First-principles data

Formula & Symmetry & Case & Theory & Remark & Result \\
\hline
a-In-Ga-O (cation ratio In:Ga = 3:1) & - & O atom (bonded to 3 In and 1 Ga; 2.66 Å from the defect) at an O vacancy holding one H (charge +1; as H on metal; the missing O was bonded to 2 In and 2 Ga; nearest metals Ga at 1.9 Å, In at 2.3 Å, Ga at 2.4 Å, In at 2.5 Å and Ga at 3.4 Å) & r2SCAN & such values missed their lab check; a learned potential made the glass; the structure isn't a minimum in HSE06; includes a lasting rearrangement of the glass & C_Q(¹⁷O) -4.05 MHz; asymmetry parameter η of the electric field gradient tensor 0.49 \\
TaSi$_2$ & #180 & freestanding (0001) thin film (t = 2.4 nm), 11-layer slab at 300 K, current in the [11$\bar{2}$0] direction, from site projections within atomic spheres & r2SCAN & - & fraction of the ballistic conductance carried by layer 1 from the top (Ta/Si) 20.7 %; fraction of the ballistic conductance carried by layer 2 from the top (Ta/Si) 10.3 %; fraction of the ballistic conductance carried by layer 3 from the top (Ta/Si) 7.4 %; fraction of the ballistic conductance carried by layer 4 from the top (Ta/Si) 4.9 %; fraction of the ballistic conductance carried by layer 5 from the top (Ta/Si) 6.8 %; fraction of the ballistic conductance carried by layer 6 from the top (Ta/Si) 5.7 % \\
F-covered monoclinic ZrO$_2$($\bar{1}$11), 18.0 F atoms/nm² & - & reaction Zr(acac)3* + F* + Hacac(g) → Zr(acac)4* + HF(g) at a top Zr atom (originally bonded to 6 F; already out on the surface, 6.4 Å from its lattice site), after surface restructuring, in a cell of 1.33 nm² & HSE06-D3(BJ)//r2SCAN+rVV10 & not checked against measurements; a state may be metastable; crowded by its periodic images; the surface has many rebuilt forms, and lower ones may exist; the surface is metastable, as it has a lower form & reaction energy of the ligand's uptake 0.68 eV \\
reaction Ru(EtCp)2* → Ru(cyclo[C(CHCH3)CHCHCHCH])(EtCp)* + H* on Ru(0001) precovered with 7.5 CO per nm² & - & supercell area of 1.59 nm² & RPBE//rev-vdW-DF2 & any barrier to entering the layer is left out & apparent activation energy relative to the gas-phase reactant 2.44 eV \\
hydroxylated α-Al$_2$O$_3$(0001) with a bridging OH density of 15.3 nm⁻² & - & band of the umbrella of CH3 bonded to Al (the lower in wavenumber of 2 such; one mode per cell) at the reacting site after the step O-SiMe3* + Al2Me6 → O-Al2Me5* + SiMe4 (earlier: SiMe3(NMe2) binds at O-H and loses NMe2 as HNMe2), 1.4 nm² surface cell & r2SCAN+rVV10 & such values missed their lab check in r2SCAN+rVV10; the product may have lower forms & wave number (harmonic) 1091 cm-1; harmonic wavenumber ν̃ of the deuterated analogue (D instead of H) 860 cm-1 \\
OH-terminated α-cristobalite SiO$_2$(101) with 4.9 single Si-OH groups per nm² & - & band of the O-H stretch of weakly hydrogen-bonded OH bonded to Si (2 modes per cell) at the reacting site before the step O-SiMe3* + [AlMe2(OiPr)]2 → O-Al2Me3(OiPr)2* + SiMe4 (earlier: SiMe3(NMe2) binds at O-H and loses NMe2 as HNMe2), 1.6 nm² surface cell & rev-vdW-DF2 & such values missed their lab check in r2SCAN+rVV10 & intensity-weighted mean harmonic frequency 3606 cm-1 \\
antipolar Pbca phase of ZrO$_2$ with Ca substituted on 6.25% of the cation sites and 3.12% of the O sites vacant for charge compensation & - & Zr$_{30}$Ca$_2$O$_{62}$ SQS supercell, one configuration, matched to the polar phase's (111) plane at +2% biaxial strain, own lowest-energy orientation & PBEsol & not checked against measurements & calculated band gap E$_g$ (counting any defect levels) 3.63 eV \\
monoclinic HfO$_2$ & - & Al–vacancy complex ($\mathrm{Al_{Hf}}$–$\mathrm{V_{O}}$), 4-coordinate O site, mean O–Hf bond length 2.20 Å, spin-only moments 0 μB (charge -1) and 1 μB (charge -2) & HSE06 & the pair isn't bound at some charges & generalized coordinate change ΔQ, charge states -1/-2 2.35 amu^½ Å; maximum ionic displacement between the -1 and -2 charge states 0.17 Å \\
diffusion of the pair of substitutional B and a vacancy on Si sites along the coincidence interface of tetragonal MoSi2(110) with Ta-terminated WC-type TaN(0001) & - & near-coincidence 4:9 cell, rotated through 0.1°, TaN layer under 2.8% and 2.5% in-plane strain & PBEsol & the same calculation in r2SCAN missed its lab check; an idealized interface & migration energy along [$\bar{1}$11] 2.49 eV; migration energy in the plane, orthogonal to [$\bar{1}$11] 2.49 eV; lowest activation energy for migration along the boundary minus that in the bulk 1.88 eV; migration barrier in the easiest direction minus the bulk's, plus the segregation energy -0.44 eV \\
As vacancy in the interfacial region of pseudomorphic Al$_{0.25}$Ga$_{0.75}$As on GaAs(001) & - & 7.8 Å deep in Al$_{0.25}$Ga$_{0.75}$As from interface 2, site coordinated by 1 Al and 3 Ga & HSE06 & one site in one model; this method missed its lab check & Fermi contact coupling of 69Ga at the atom carrying the most spin, charge state 0 1520.5 MHz \\
adsorbate-free Rh(111) surface & - & ordered monolayer of the thiol C2H6S (R-SH → RS* + ½ H2, R = ethyl), molecular coverage 4.6 nm⁻², 2 per periodic cell & rev-vdW-DF2 & - & average number of bonds formed with the substrate 2.5 per molecule; mean bond length between adsorbate S and surface Rh 2.38 Å \\
Si dangling bond with two Si and one O back bonds near the Si(001)/HfO$_2$ interface & - & 0.4 Å into the Si from interface 1, the upper (001) face of Si against HfO2, total charge 0, reaction: Si• + HCl → Si-Cl + H & RPBE & one path at one site in one model; the released atom ends up bonded, not free; the start was held apart, and is no minimum; a doubtful saddle; no saddle lies above both ends; the climb out of an intermediate well exceeds this barrier; more than one step, with one saddle converged; not checked against measurements & E$_a$,fwd 0.00 eV \\
Pd on W's site in amorphous Ru46W28N26 & - & mean over sites & PBEsol on r2SCAN geometries & not checked against measurements; a learned potential made the glass; only 2 sites gave a value; sites were chosen for an easy hop of the host's atom & dopant–vacancy pair binding energy, adjacent W vacancy, positive if attractive -0.10 eV \\
H-containing O_C complex near the SiO$_2$/4H-SiC(11$\bar{2}$0) interface & - & 2.5 Å on the 4H-SiC side of interface 1 & r2SCAN & one site in one model; not checked against measurements & binding energy E$_b$ referenced to an isolated H atom, positive for a bound state, with the defect charge unchanged at +1 3.08 eV; binding energy E$_b$ referenced to an isolated H atom, positive for a bound state, with the defect charge unchanged at 0 1.56 eV; E$_{bind}$ relative to an isolated H atom (Fermi energy at the 4H-SiC VBM, positive for exothermic binding) 3.08 eV; binding energy relative to an isolated H atom with the Fermi level at midgap of 4H-SiC (positive = bound) 2.78 eV; H binding energy relative to the gas-phase atom (positive when bound, electron chemical potential at the 4H-SiC CBM) 2.15 eV \\
the reactant complex of the gas-phase ligand exchange InF3 + Ga(CH3)3 → In(CH3)F2 + Ga(CH3)2F & - & singlet & ωB97M-V//ωB97X-D3(BJ) & not checked against measurements & ΔH(298 K) relative to separated reactants -62.0 kJ/mol \\
otherwise clean Si(001)-2×1, with its top layer of Ge & - & reaction SnH2* → SnH* + H* (decomposition of an adsorbed fragment; the group's H moves to a surface Ge atom that is bonded to its site) bridging neighbouring atoms of two dimers in one row (Ge and Ge), 2.36 nm² cell & RPBE//r2SCAN+rVV10 & not checked against measurements; the reference surface relaxed to a lower form & energy change of the reaction -0.27 eV; reaction energy (to the product, at the best site found) -0.59 eV \\
gaseous MoCl(CO) & - & name: carbonylchloromolybdenum & binary-encounter-Bethe (BEB) theory on G0W0 levels//ωB97X-D3(BJ) & not checked against measurements & peak electron-impact total ionization cross section (TICS) 12.6 Å²; energy of the electron-impact ionisation cross-section maximum 70 eV \\
hydroxylated monoclinic ZrO$_2$($\bar{1}$11) with 4.5×10¹⁴ cm⁻² bridging OH groups & - & reaction O-H* + O-ZrBr3* → (O)2ZrBr2* + HBr (later ligand exchange; following O-H* + ZrBr4 → O-ZrBr3* + HBr; the grafted Zr is bonded to two O and one OH of the surface), 1.33 nm² supercell & transition-state theory on RPBE//r2SCAN+rVV10 & r2SCAN+rVV10 missed its lab check on barriers; may be largely strain; the products lie above the transition state; the saddle may be that of another motion & log10 k$_{int}$ (k$_{int}$ in s⁻¹, from an intermediate) at 100 °C -3.6; log10 k$_{int}$ (k$_{int}$ in s⁻¹, from an intermediate) at 200 °C 0.0; log10 k$_{int}$ (k$_{int}$ in s⁻¹, from an intermediate) at 300 °C 2.4; log10 k$_{int}$ (k$_{int}$ in s⁻¹, from an intermediate) at 400 °C 4.0 \\
amorphous In-Zn oxide (In:Zn = 5:1) & - & O atom (of a hydroxyl; neighbours In at 2.14 Å (which has 5 O), In at 2.22 Å (6 O), In at 2.33 Å (5 O); H at 1.001 Å; 1.0 Å from the defect) at interstitial H (charge +1; as a hydroxyl; nearest metals In at 2.5 Å, In at 2.6 Å, In at 2.7 Å, In at 2.9 Å and In at 3.0 Å) & LAK with a full core hole on r2SCAN geometries & such values missed their lab check; a learned potential made the glass & change in oxygen K-edge X-ray absorption onset energy from that of the same atom without the defect 2.16 eV; shift in the center of gravity of the O K-edge absorption relative to the same atom without the defect 1.19 eV \\
adsorbate-free Co(0001) surface & - & ordered monolayer of the carboxylic acid C13H10O2 (R-COOH → RCOO* + ½ H2, R = biphenyl-4-yl), molecular coverage 3.17 nm⁻², 1 per periodic cell & rev-vdW-DF2 & - & average number of bonds formed with the substrate 2 per molecule; mean bond length between adsorbate O and surface Co 1.96 Å \\
single Mn adatom on bare CoSi2(111), ending in a Si-Co-Si trilayer & - & - & r2SCAN+rVV10 & this method missed its lab check on barriers & E$_d$ (hopping, easiest direction) 1.204 eV \\
reaction Ni(iPr-dad)2* → Ni(iPr-dad)* + iPr-dad* on Ni/Si-terminated NiSi(111) precovered with 3.9 I per nm² & - & 1.54 nm² cell, iPr-dad: 1,4-diisopropyl-1,4-diazabutadiene & RPBE//rev-vdW-DF2 & a lower path may have been missed; any barrier to entering the layer is left out & apparent activation energy relative to the gas-phase reactant 1.82 eV \\
4H-SiC & - & Si-site Cu, 4H structure, h site of the Si sublattice, defect charge -2, 1 unpaired e⁻, 1 × 10^20 defects per cm³, scattering by free carriers omitted, mean over directions & HSE06 (partly with r2SCAN force constants) + T-matrix and Boltzmann transport & the same calculation in r2SCAN missed its lab check on dopants that give free carriers; the defect's scattering is probably a little low; leaves out scattering by the defect's spin or reorientation; rough, as its electronic state depends on the k-points & lattice thermal conductivity at 300 K with defect scattering from force-constant changes only 185 W/mK \\
step AlI* → Al* + I* on the Al/Co-terminated CoAl(110) surface with an O precoverage of 6.6 nm⁻² & - & supercell area of 0.91 nm² & rev-vdW-DF2 & this method puts whole depositions too far uphill & ΔE$_{rxn}$ (species adsorbed separately) 0.31 eV \\
rutile GeO$_2$ & #136 & N–vacancy complex ($\mathrm{N_{O}}$–$\mathrm{V_{O}}$), charge 0, spin 1/2, about C2v symmetry, nucleus: Ge with 6 O at 1.87 to 1.92 Å, 5.33 Å from the atom with the most spin, mean of 4 alike & DD-PBE0 on HSE06 geometries & this charge is never the stable one & ⁷³Ge quadrupolar coupling constant 18.9 MHz; spin density integrated over the atom's Voronoi cell 0.003 electrons \\
the hcp Ru(0001) / one sheet of h-BN / hcp Ru(0001) junction & - & listed from the bottom up, matched at 13:16:13 surface cells, strained by up to 1.4%, each crystal's close-packed rows turned from the last one's by 14° then 14°, taking the sheet's zigzag rows & r2SCAN+rVV10 & the same calculation in r2SCAN missed its lab check; an idealized interface; a layer is distorted or partly rebuilt & work of adhesion (between the lower Ru and the h-BN) 1.02 J/m² \\
Ni$_2$Al$_3$ & #164 & Al-site Sn, lowest-energy inequivalent site, rich limits bounded by the elemental phases or spontaneous vacancy formation, competing compounds not considered & r2SCAN & not checked against measurements & solution energy of Sn under Ni-rich conditions, relative to bulk Sn -0.38 eV; solution energy of Sn under Al-rich conditions, relative to bulk Sn 0.69 eV \\
zinc-blende GaP & F-43m & Cd on Ga's site next to O on P's site, charge -1, spin 1/2, about C3v symmetry, nucleus: Ga with 4 P at 2.36 to 2.37 Å, 7.9 Å from the atom with the most spin, mean of 6 alike & DD-PBE0 on HSE06 geometries & this charge is never the stable one; probably depends on the cell's size; rough, as it's sensitive to the k-mesh; the isotropic part lacks core polarization & ⁶⁹Ga isotropic hyperfine coupling 44.9 MHz; axial hyperfine coupling constant b of ⁶⁹Ga (with A∥ = a + 2b) 0.90 MHz \\
sinoite (Si$_2$N$_2$O) & - & Al–F complex ($\mathrm{Al_{Si}}$–$\mathrm{F_{O}}$), q = 0, point group C1 & RPBE at r2SCAN's lattice & - & average Al–N bond length over 3 bonds to the defect Al 1.800 Å; F-Si bond distance at the defect site 1.721 Å \\
diamond-cubic Ge & - & P–Sb complex ($\mathrm{P_{Ge}}$–$\mathrm{Sb_{Ge}}$), spin state with total moment 1 μB for defect charge +1 and 0 μB for defect charge 0 & HSE06 & one charge is never the lowest (negative U); it has rearranged away from the named sites; the pair isn't bound at some charges & generalized coordinate change ΔQ, charge states +1/0 6.29 amu^½ Å; maximum ionic displacement between the +1 and 0 charge states 0.90 Å \\
free-standing wz-ZnO(0001) (bulk space group P6_3mc, thickness of 7 cation layers) & - & 2×2 lateral cell, 2 adsorbed OH⁻ on the positive polar face and 2 H⁺ on the negative one, 1 Ca on Zn sites per 36 Å² in the first cation layer of the positive face & PBEsol on r2SCAN+rVV10 geometries & not checked against measurements; sensitive to the arrangement of H & change in vacuum-level discontinuity on dopant incorporation (surface with positive polarization charge minus surface with negative polarization charge) 0.38 eV \\
otherwise uncovered (110) surface of GaSb & - & reaction C(CH3)3* → H* + CH2C(CH3)2(g) (β-hydride elimination; the group's β H atom goes to a surface Sb atom that is bonded to its site) at two bonded surface atoms (Ga-C(CH3)3 and bare Sb), 1.58 nm² supercell & rev-vdW-DF2//r2SCAN+rVV10 & not checked against measurements & energy of reaction to the separated products 1.28 eV; surface reaction energy excluding product desorption 1.34 eV; product desorption energy -0.06 eV \\